Task: estimate the PBEsol result for Ag<sub>2</sub>Ga<sub>2</sub>GeO<sub>6</sub> in C2/m (at a pressure of 3 GPa).
Answer: maximum distance from Ga to its first-shell neighbors 2.000 Å and ΔV/V<sub>0</sub> -2.435 %

Q: What does r2SCAN give for HfZr2Rh6Ga3 in Immm?
A: The maximum distance from Ga to its first-shell neighbors is 2.986 Å.

Task: estimate the r2SCAN result for Al<sub>4</sub>GaN<sub>5</sub> in Immm.
Answer: maximum distance from Ga to its first-shell neighbors 2.080 Å

Task: estimate the r2SCAN result for GaAl2N3 in Immm (+0.75% biaxial strain in the (010) plane).
Answer: maximum distance from Ga to its first-shell neighbors 2.104 Å and relative change in the (010) interplanar spacing -0.633 %

Task: estimate the r2SCAN+D3(BJ) result for Ga<sub>2</sub>In<sub>2</sub>Se<sub>3</sub>Te in Cm ((100)-plane biaxial strain: -1%).
Answer: maximum distance from Ga to its first-shell neighbors 2.640 Å and relative change in the (100) interplanar spacing 0.665 %

Task: estimate the r2SCAN result for Ag<sub>3</sub>Al<sub>2</sub>GaLi<sub>3</sub>Sc<sub>3</sub> in Imm2 ((001)-plane biaxial strain: +0.5%).
Answer: maximum distance from Ga to its first-shell neighbors 2.821 Å and relative change in the (001) interplanar spacing -0.531 %

Task: estimate the r2SCAN result for ScIn2GaN4 in C2/m (+3% biaxial strain in the (010) plane).
Answer: maximum distance from Ga to its first-shell neighbors 2.344 Å and relative change in the (010) interplanar spacing -1.520 %

Task: estimate the r2SCAN result for SrGa4O7 in C2/c (-0.75% uniaxial strain along [010]).
Answer: maximum distance from Ga to its first-shell neighbors 1.888 Å and avg. transverse strain ε<sub>T</sub> 0.211 %

Q: What does HSE06 give for AgGaSeTe in Cc (at a pressure of 3 GPa)?
A: The maximum distance from Ga to its first-shell neighbors is 2.591 Å and the ΔV/V<sub>0</sub> is -5.236 %.

Q: What does r2SCAN give for CdGaInSe<sub>2</sub>Te<sub>2</sub> in C2 (at a pressure of 1 GPa)?
A: The maximum distance from Ga to its first-shell neighbors is 2.611 Å and the ΔV/V<sub>0</sub> is -2.995 %.

Q: What does r2SCAN give for CuGaSeTe in I212121?
A: The maximum distance from Ga to its first-shell neighbors is 2.611 Å.

Task: estimate the PBEsol result for GaLaSe<sub>2</sub> in P2<sub>1</sub> (at a pressure of 4 GPa).
Answer: maximum distance from Ga to its first-shell neighbors 3.147 Å and ΔV/V<sub>0</sub> -5.668 %